Computed values

Task: estimate the r2SCAN+rVV10 result for H adsorbed on clean Al(110), coverage 2.2 nm⁻² (0.90 nm² cell).
Answer: mean net atomic charge (Bader) of added H with 1 Al neighbours -0.70 e and mean H-Al bond distance for added H coordinated to 1 Al 1.593 Å

Q: What does r2SCAN+rVV10 give for F adsorbed on clean Cu(110), coverage 8.4 nm⁻² (0.72 nm² cell)?
A: The mean net atomic charge (Bader) of added F with 2 Cu neighbours is -0.67 e and the mean F-Cu bond distance for added F coordinated to 2 Cu is 1.904 Å.

Task: estimate the r2SCAN+rVV10 result for a restructured surface of fluorine-containing amorphous HfO2 following uptake of 0.8 HF per nm² (1.20 nm² cell) (remark: one patch of a glass that a learned potential made).
Answer: mean net atomic charge (Bader) of added F with 2 Hf neighbours -0.76 e and mean F-Hf bond distance for added F coordinated to 2 Hf 2.099 Å

Task: estimate the r2SCAN+rVV10 result for rearranged fluorinated monoclinic ZrO2(-111) with surface F, after 2-for-1 replacement of oxygen by fluorine (2.3 O replaced per nm²) (1.33 nm² cell) (remark: a rebuilt layer, which a real surface needn't reach).
Answer: mean net atomic charge (Bader) of added F with 2 Zr neighbours -0.74 e and mean F-Zr bond distance for added F coordinated to 2 Zr 2.121 Å

Q: What does r2SCAN+rVV10 give for a rearranged form of bare β-Si3N4(0001), after replacing 2 N by 3 O at 5.3 places per nm² (1.50 nm² cell) (remark: a rebuilt layer, which a real surface needn't reach; the slab may be too thin)?
A: The mean net atomic charge (Bader) of added O with 2 Si neighbours is -1.67 e and the mean O-Si bond distance for added O coordinated to 2 Si is 1.633 Å.

Task: estimate the r2SCAN+rVV10 result for amorphous SiO2 with free OH (rearranged, 4.1 HF adsorbed per nm²) (1.45 nm² cell) (remark: a rebuilt layer, which a real surface needn't reach; one patch of a glass that a learned potential made).
Answer: mean net atomic charge (Bader) of added F with 1 Si neighbours -0.87 e and mean F-Si bond distance for added F coordinated to 1 Si 1.580 Å

Q: What does r2SCAN+rVV10 give for Si(111):H with one H on every top-layer Si atom, after uptake of 0.9 HF per nm² (1.15 nm² cell) (remark: a rebuilt layer, which a real surface needn't reach)?
A: The mean net atomic charge (Bader) of added F with 1 Si neighbours is -0.88 e and the mean F-Si bond distance for added F coordinated to 1 Si is 1.624 Å.